{"compound": "Cu8Pt3IrTe7I8", "space_group": "Cm", "system": "(001) slab, slab: large", "method": "DFT (r2SCAN)", "E_ad of H using r²SCAN [eV]": -0.20, "E_ad of S using r²SCAN [eV]": 0.81, "r2SCAN-calculated ΔΔE_ads(H − S) [eV]": -1.01}
{"compound": "BaCu", "space_group": "P63/mmc", "system": "(0001) slab, slab: large", "method": "DFT (r2SCAN)", "E_ad of H using r²SCAN [eV]": -0.58, "r2SCAN E_ad(CH3) [eV]": 0.14, "difference in adsorption energy (H minus CH3) at the r2SCAN level [eV]": -0.72}
{"compound": "Au7Hg", "space_group": "R-3m", "system": "(0001) slab", "method": "DFT (r2SCAN)", "E_ad of H using r²SCAN [eV]": 0.15, "E_ad of O using r²SCAN [eV]": 2.21, "r2SCAN-calculated ΔΔE_ads(H − O) [eV]": -2.06}
{"compound": "CaPd2Sn", "space_group": "Fm-3m", "system": "(110) slab, slab: large", "method": "DFT (r2SCAN)", "E_ad of H using r²SCAN [eV]": -0.37, "r2SCAN E_ad(CO) [eV]": -1.29, "difference in adsorption energy (H minus CO) at the r2SCAN level [eV]": 0.93}